C12H21CuN2Si (P-1)
functional: r2SCAN+rVV10
CBM effective mass: 3.30 m_e

La6 O12 Sb4 Se3 (Fd-3m)
functional: DFT-r2SCAN
mean Bader effective charge QB of La: 2.15 e
mean Bader effective charge QB of Sb: 1.74 e
mean Bader effective charge QB of O: -1.36 e
mean Bader effective charge QB of Se: -1.19 e